Stillinger-Weber (force field) predicts that ordered HgSe0.5Te0.5 in P-4m2, tetragonal (+1.8% shear strain between [110] and [001]) has a wavenumber of the lowest-lying optical phonon at the Brillouin zone centre (negative if imaginary) of 58.23 cm-1. GFN1-xTB (tight binding) predicts that rock-salt indium mononitride in Fm-3m, cubic has a shear modulus (VRH average) of 72.35 GPa, a VRH Young's modulus of 182.0 GPa, an elastic stiffness constant C11 of 290.4 GPa, an elastic stiffness constant C12 of 42.49 GPa and an elastic stiffness constant C44 of 49.67 GPa.